According to r2SCAN on r2SCAN+rVV10 geometries, an unsupported (011) thin film of polar orthorhombic HfO2 (space group Pmn21) with a thickness of 8 metal-atom layers (Miller indices based on a 3.4 × 5.1 × 3.8 Å unit cell, unpassivated, surfaces named according to the polarization before relaxation) (remark: not checked against measurements) has a relative energy of the parent bulk polymorph, referenced to bulk monoclinic P21/c of 125.0 meV per cation.